Computed values

Compound; Space group; Theory; Result
LaAgPoS; R-3m, no. 166; r2SCAN shifted to the HSE06 gap with spin–orbit coupling; "long-wavelength refractive index 3.04; electronic contribution to the dielectric constant 9.23; refractive index n (λ = 589 nm) 3.83; long-wavelength birefringence 0.035; Δn(589 nm) 0.265; energy at which direct absorption first reaches 1 per micrometre 1.57 eV"
BaCa2Bi2; P-3m1, no. 164; r2SCAN+rVV10 shifted to the HSE06 gap; "refractive index at 589 nm (E ⊥ c) 3.80; n (E ∥ c, λ = 589 nm) 4.19"
Y4Ag2In5; P2/m, no. 10; DFT-r2SCAN; "Ag-site V_zz 10.7 ×10²¹ V/m²; Ag-site field-gradient asymmetry parameter 0.53"
Nb3PN; Cmcm, no. 63; DFT-r2SCAN; density of electronic states at ε_F 0.42 per eV per atom